DFT results

rev-vdW-DF2 gives the transition state for Cl diffusion into Al/Ru-terminated RuAl(110) (areal density 1.3 Cl nm⁻², hop between the lowest-energy on-surface site and the lowest-energy site 2.15–4.3 Å beneath the surface) (remark: the saddle leads to a state with a displaced host atom) a height of the chlorine atom over the uppermost atoms of the pristine surface of -1.18 Å, a shortest Cl–Al distance of 2.27 Å, a shortest Cl–Ru distance of 2.32 Å and a Bader charge on Cl of -0.88 e.
rev-vdW-DF2 predicts that the Cl in-diffusion saddle point for the Si termination of NbSi2(10-12) (1.0 Cl/nm², most stable subsurface site at depth ≤ 2.15 Å ↔ most stable site at depth 2.15–4.3 Å) (remark: the saddle leads to a state with a displaced host atom) has a height of the chlorine atom over the uppermost atoms of the pristine surface of -3.30 Å, a shortest Cl–Si distance of 2.30 Å, a shortest Cl–Nb distance of 2.47 Å and a Bader charge on Cl of -0.88 e.